DFT results

TiMo5Ge2 in P-4m2, #115; MS-B86bl; density of states within about 0.2 eV of the Fermi level 0.461 states/eV per atom
cubic magnesium fluorozirconate; SCAN; calculated smallest direct gap 7.769 eV